Computed values

## ordered HfTa0.5Nb1.5N3 (P3m1), neutral Hf vacancy (site 1 of 2), 48 atoms per supercell
r²SCAN results
density of states within about 0.4 eV of the Fermi level: 0.261 states/eV per atom

## Ba-Pd-Ag compound BaPd2Ag4 (I4/mmm), neutral Ag vacancy, 28 atoms per supercell
HSE06 results
density of states within about 0.4 eV of the Fermi level: 0.247 states/eV per atom

## TiCuAl4 (I4/mmm)
rSCAN results
density of states within about 0.4 eV of the Fermi level: 0.738 states/eV per atom

## copper aluminum selenide (CuAl2Se4) (I-42m)
N12 results
density of states within about 0.4 eV of the Fermi level: 0.503 states/eV per atom

## Ni-Ag-Cu-Al compound NiAgCu2Al6 (Cm), neutral Al vacancy (site 4 of 6), 30 atoms per supercell
r2SCAN+rVV10 results
density of states within about 0.4 eV of the Fermi level: 0.214 states/eV per atom

## Ca-Gd-Li-Pb compound CaGdLi2Pb2 (C2/m)
r²SCAN results
density of states within about 0.4 eV of the Fermi level: 0.397 states/eV per atom
spin polarisation near the Fermi level: -7.55 %
largest spin moment on one atom: 7.178 μB

## Pt-Al compound Pt2Al3 (P-3m1)
r2SCAN-L results
density of states within about 0.4 eV of the Fermi level: 0.195 states/eV per atom

## Mg-Ga-Al compound Mg5Ga4Al4 (P-1)
r²SCAN results
density of states within about 0.4 eV of the Fermi level: 0.349 states/eV per atom